Simulation summary

| crystal | case | method | remark | Bader charge of N (ground state) [e] | Bader charge of N (with the core hole, counting its charge) [e] | adsorbate's gain of Bader electrons with the core hole (which overstates the charge transfer) |
|---|---|---|---|---|---|---|
| β-Si3N4(0001) with 6.0 NH2 and 6.0 NH per nm² | N atom (in C2H11AlHfN3; bonded to 2 H, Al and Hf) of the adsorbed product of the step Hf-N-H* + AlMe3 → Hf-N-AlMe2* + CH4 (earlier: HfCl4 binds at N-H and loses Cl as HCl, then NH3 replaces the grafted group's Cl with NH2, releasing HCl (three times)), coverage 0.67 per nm² | r²SCAN on r²SCAN+rVV10 geometries | the product may have lower forms | -1.54 | -1.35 | 0.18 |